Computed values

We ran DFT (r2SCAN) on an Y5Si3 contact on Si(111), with Pt segregation and found that its interface energy is -0.36 J/m².
When HfRu on Ge(110) is calculated with DFT (r2SCAN), the interface energy is 1.09 J/m².
When a ReSi contact on Si(001), with Ti segregation is calculated with DFT (r2SCAN), the interface energy is 1.00 J/m².
We ran DFT (r2SCAN) on a TiH2 contact on β-Ga2O3(001) and found that its interface energy is -1.26 J/m².